According to RPBE, a (130)-oriented Nb<sub>3</sub>GeN surface [Cmcm] (remark: on (130), nearest to Nb) has a RPBE activation energy for N<sub>2</sub> dissociation from the gas phase of 1.20 eV, a DFT-RPBE N<sub>2</sub> dissociation barrier relative to the adsorbed molecule of 1.50 eV, a RPBE energy of the N<sub>2</sub> dissociation transition state relative to the gas-phase molecule and clean surface of 1.20 eV and a RPBE energy of N<sub>2</sub> fragments coadsorbed on neighboring sites of -1.16 eV. According to RPBE, a (112)-oriented NiNdSi surface [I4<sub>1</sub>md] has a RPBE activation energy for N<sub>2</sub> dissociation from the gas phase of 1.10 eV, a DFT-RPBE N<sub>2</sub> dissociation barrier relative to the adsorbed molecule of 1.62 eV, a RPBE energy of the N<sub>2</sub> dissociation transition state relative to the gas-phase molecule and clean surface of 1.10 eV, a RPBE E<sub>ads</sub>(N<sub>2</sub>, molecular) of -0.51 eV and a RPBE energy of N<sub>2</sub> fragments coadsorbed on neighboring sites of -0.50 eV. According to RPBE, a (11-21)-oriented RuScP surface [P-62m] has a RPBE activation energy for N<sub>2</sub> dissociation from the gas phase of 1.26 eV, a DFT-RPBE N<sub>2</sub> dissociation barrier relative to the adsorbed molecule of 1.53 eV, a RPBE energy of the N<sub>2</sub> dissociation transition state relative to the gas-phase molecule and clean surface of 1.26 eV, a RPBE E<sub>ads</sub>(N<sub>2</sub>, molecular) of -0.28 eV and a RPBE energy of N<sub>2</sub> fragments coadsorbed on neighboring sites of 0.72 eV. According to RPBE, a (101)-oriented NiCoSc surface [Imma] (remark: on (101), nearest to Ni and Sc) has a RPBE activation energy for N<sub>2</sub> dissociation from the gas phase of 0.21 eV. According to RPBE, a (111)-oriented C15 Ru<sub>2</sub>Sm surface (remark: on (111), nearest to Ru and Sm) has a RPBE activation energy for N<sub>2</sub> dissociation from the gas phase of 0.24 eV. At the RPBE level, a (11-21)-oriented OsZrP surface [P-62m] (remark: on the ZrP side of (11−21), nearest to Zr) shows a RPBE activation energy for N<sub>2</sub> dissociation from the gas phase of 0.66 eV. At the RPBE level, a (001)-oriented PdRhLa<sub>2</sub> surface [Amm2] shows a RPBE activation energy for N<sub>2</sub> dissociation from the gas phase of 1.01 eV, a RPBE energy of the N<sub>2</sub> dissociation transition state relative to the gas-phase molecule and clean surface of 1.01 eV and a RPBE energy of N<sub>2</sub> fragments coadsorbed on neighboring sites of -0.51 eV. According to RPBE, a (112)-oriented NiSc<sub>3</sub>C<sub>4</sub> surface [Immm] (remark: on (112), nearest to C and Ni) has a RPBE activation energy for N<sub>2</sub> dissociation from the gas phase of 1.25 eV.